DFT results

Compound  Symmetry  Case  Theory  Remark  Formation energy [eV]
titanium orthosilicate  C2/m, no. 12  point defect Vac(Ti)⁰, pure-element reservoirs, 36-atom supercell  PBE  doubtful: it includes the strain energy of another functional's geometry  12.37
In2AlN3  P3m1, no. 156  point defect Vac(Al)⁰, pure-element reservoirs, 24-atom supercell  PBEsol  -  8.18
ordered Sc0.5In0.5N  R-3m, no. 166  point defect Vac(In)⁰, pure-element reservoirs, 28-atom supercell  r2SCAN  doubtful: it includes the strain energy of another functional's geometry  5.20
ZrWS3Se  P3m1, no. 156  point defect Vac(W)⁰, pure-element reservoirs, 24-atom supercell  TPSS  doubtful: it includes the strain energy of another functional's geometry  5.45
NbWSe4  P-6m2, no. 187  point defect Vac(Se)⁰ (next to 3 Nb), pure-element reservoirs, 24-atom supercell  r2SCAN+D3(BJ)  -  2.49
NaLaW2O8  C2  neutral W vacancy (site 1 of 2), 24-atom cell, from the pure elements  r2SCAN  doubtful  12.36
Zn2Ga3AlO8  R-3m  neutral Zn vacancy, 28-atom cell, from the pure elements  MACE-MPA-0 (machine-learned potential)  -  6.07
MoSeTe  P-6m2, no. 187  point defect Mo(Se)⁰, pure-element reservoirs, 24-atom supercell  rev-vdW-DF2  -  5.05
ordered Na0.5Li0.5NbO3  R3, no. 146  point defect Vac(Li)⁰, pure-element reservoirs, 40-atom supercell  PET-OMat-S (machine-learned potential)  -  3.88
ordered In0.125Ga0.875Se  P3m1, no. 156  point defect Vac(Ga)⁰ (site 4 of 7), pure-element reservoirs, 48-atom supercell  LDA  doubtful: it includes the strain energy of another functional's geometry  2.72
BNT  R3, no. 146  point defect Vac(Bi)⁰, pure-element reservoirs, 40-atom supercell  MACE-MPA-0 (machine-learned potential)  -  5.03
chalcopyrite ZnGeP2  I-42d  neutral Ge vacancy, 32-atom cell, from the pure elements  PET-MAD-S 1.6 (machine-learned potential)  -  4.38
alpha-ThSi2-type LaSi2  I41/amd  neutral La vacancy, 30-atom cell, La-rich  MACE-MPA-0 (machine-learned potential)  -  3.73
rhombohedral Ba2BiTaO6  -  point defect Vac(Ta)⁰, pure-element reservoirs, 40-atom supercell  SevenNet-l3i5 (machine-learned potential)  -  11.29
TiMoS4  P-6m2, no. 187  point defect Ti(i)⁰, pure-element reservoirs, 24-atom supercell  SevenNet-l3i5 (machine-learned potential)  doubtful: it includes the strain energy of another functional's geometry  -2.44
CuPt-ordered InGaAs2  R3m  neutral As-on-In antisite, 28-atom cell, from the pure elements  PBE  doubtful: it includes the strain energy of another functional's geometry  1.28